Computed values

DFT (PBEsol) run on TlSe-type InGaSe2 (remark: doubtful: it includes the strain energy of another functional's geometry) finished: formation energy = -0.51 eV/atom
DFT (r2SCAN) run on Cd5BeS3Se3 (space group P3m1) finished: formation energy = -0.78 eV/atom
MACE-MPA-0 (machine-learned potential) run on GeSi11 (space group P3m1, #156) finished: formation energy = 0.00 eV/atom
PET-OMAD-S (machine-learned potential) run on Au-Ag-Sn compound AuAgSn (space group R3m, #160) finished: formation energy = 0.05 eV/atom
PBE+U run on LuMn3Ni4O12 (lutetium manganese nickel oxide) (space group Im-3, #204) finished: formation energy = -1.71 eV/atom
DFT (LDA) run on InGa2AlSb4 (space group Cm) finished: formation energy = -0.11 eV/atom
DFT (LDA) run on GePb4C5 (space group R3m, #160) (remark: doubtful: it includes the strain energy of another functional's geometry) finished: formation energy = 1.18 eV/atom
DFT (r2SCAN) run on ZrNbSi2 (space group Pmmm) finished: formation energy = -0.42 eV/atom
DFT (PBEsol) run on lead zirconate titanate 50/50 (Pb2ZrTiO6) (space group I4mm, #107) finished: formation energy = -2.49 eV/atom
MACE-MPA-0 (machine-learned potential) run on Al8C3Si3 (space group Cm, #8) finished: formation energy = 0.07 eV/atom
MS2 run on purple gold (AuAl2) finished: formation energy = -0.44 eV/atom; vs experiment: formation enthalpy -30.2 kcal/mol (298 K)
DFT (PBEsol) run on TeMoN3F3 (space group Cm, #8) finished: formation energy = -0.80 eV/atom